First-principles data

According to PBEsol on HSE06 geometries, the tin–vacancy complex (Sn_Ga–Vac_Ga) in GaAs (charge 0, spin 1, about Cs symmetry, nucleus: As with 3 Ga at 2.44 to 2.46 Å, 3.71 Å from the atom with the most spin, mean of 2 alike) (remark: probably depends on the cell's size) has a Voronoi spin population of the atom of 0.230 electrons.

According to DD-PBE0 on HSE06 geometries, a magnesium substitutional on silicon in zincblende SiC (3C polytype, charge 0, spin 1, about C3v symmetry, nucleus: Si with 4 C at 1.86 to 1.89 Å, 1.86 Å from the atom with the most spin, mean of 6 alike) has a Voronoi spin population of the atom of 0.006 electrons.

At the PBEsol on HSE06 geometries level, the strontium–titanium complex (Sr_Hf–Ti_Hf) in baddeleyite-type HfO2 (charge -1, spin 1/2, about C1 symmetry, nucleus: Ti with 6 O at 1.84 to 2.17 Å, part of the defect, 2.85 Å from the atom with the most spin) (remark: this charge is never the stable one) shows a Voronoi spin population of the atom of -0.010 electrons.

According to r²SCAN on HSE06 geometries, a rhenium substitutional on silicon in beta-Si3N4 (charge +1, spin 1, about Cs symmetry, nucleus: Si with 4 N at 1.71 to 1.76 Å, 2.93 Å from the atom with the most spin) has a Voronoi spin population of the atom of 0.013 electrons.

According to HSE, the aluminum–sulfur complex (Al_Ge–S_Ge) in Ge (at the measured lattice, charge 0, spin 1/2, about C3v symmetry, nucleus: Ge with 4 Ge at 2.45 Å, 7.92 Å from the atom with the most spin, mean of 6 alike) (remark: the cell is far too small for this state; sensitive to the k-mesh) has a Voronoi spin population of the atom of 0.008 electrons, a s-orbital spin population in the atom's PAW sphere of 0.003 electrons and an integrated p spin density inside the atomic PAW sphere of 0.001 electrons.

At the PBEsol on HSE06 geometries level, W on Hf's site in HfZrO4 [Pc] (polar orthorhombic phase, Hf and Zr in alternate (001) planes, charge 0, spin 1, about C1 symmetry, nucleus: Hf with 7 O at 2.03 to 2.26 Å, 3.5 Å from the atom with the most spin) shows a Voronoi spin population of the atom of 0.006 electrons.

At the HSE level, a carbon substitutional on oxygen in rutile SnO2 [P42/mnm] (charge +3, spin 1/2, about C1 symmetry, nucleus: Sn with 6 O at 1.98 to 2.29 Å, 3.16 Å from the atom with the most spin) (remark: this charge is never the stable one; a lower, rearranged state exists) shows a Voronoi spin population of the atom of 0.004 electrons, a s-orbital spin population in the atom's PAW sphere of 0.002 electrons, an integrated p spin density inside the atomic PAW sphere of 0.002 electrons and an integrated d spin density inside the atomic PAW sphere of 0.002 electrons.

According to r²SCAN on HSE06 geometries, the boron–fluorine complex (B_Si–F_i) in zincblende SiGe (an ordered alloy, charge -1, spin 1/2, about C3v symmetry, nucleus: Si with 4 Ge at 2.40 to 2.41 Å, 5.97 Å from the atom with the most spin, mean of 6 alike) (remark: this charge is never the stable one; probably depends on the cell's size) has a Voronoi spin population of the atom of 0.009 electrons.